{"formula": "indium", "sg": "I4/mmm, No. 139", "case": "bct structure, (011) plane sheared toward [1-11], with the other stresses relaxed", "xc": "DFT (PBEsol)", "remark": "the same calculation in r2SCAN missed its lab check; in r2SCAN the structure is unstable, or nearly so, even before it's strained; so low a stress is rough, and there may be a later peak; the functionals may not fail in the same way; earlier instabilities weren't tested", "ideal shear strength (first maximum of the true stress) [GPa]": 0.62}
{"formula": "Ga2O3", "sg": "R-3c", "case": "corundum-type structure, in tension along [0001], other stresses relaxed", "xc": "DFT (PBEsol)", "true stress at 1% tensile strain [GPa]": 2.83, "true stress at 2.5% tensile strain [GPa]": 7.00, "true stress at 5% tensile strain [GPa]": 14.0, "true stress at 7.5% tensile strain [GPa]": 20.8, "true stress at 10% tensile strain [GPa]": 27.5}
{"formula": "HfO2 film on the Ge(001) substrate", "case": "O atom (bonded to 1 Ge at 1.75 Å and 1 Hf at 2.10 Å with an angle of 155°; 3.2 Å from the defect's centre; 0.6 Å into the amorphous HfO2 from the interface) at a Ge dangling bond (backed by three Ge) with added F (charge 0; 0.1 Å into the amorphous HfO2 from the interface) in a stack", "xc": "HSE06 ΔSCF", "remark": "atoms' shifts narrowly missed their lab check; one small model of the interface; includes a wider rearrangement of the stack; atoms move off their sites", "O 1s binding energy shift relative to the average inside the defect-free amorphous HfO2 [eV]": -0.50}
{"formula": "the aqueous cleavage of the Si-H bond of Si(OSiH3)2(SiH3)-H (a cluster model of silicon's native oxide) by HF2⁻ with NH4⁺", "case": "3 further explicit waters, etchant at 1 mol/L, its parts already together, associative path", "xc": "ωB97M-V/SMD//B3LYP-D4", "remark": "this method missed its lab check", "ΔGRC relative to isolated reactants (T = 25 °C) [kJ/mol]": 33.8, "ΔG of TS1 for Si-F bond formation at 25 °C with respect to the separate reactants [kJ/mol]": 50.1, "ΔG(INT) vs. separated reactants (adduct, 25 °C) [kJ/mol]": 35.4, "ΔG(separated reactants → TS2) for Si–H bond cleavage with transfer of H at 25 °C [kJ/mol]": 62.3, "ΔG of the product complex vs. separated reactants (25 °C) [kJ/mol]": -93.7}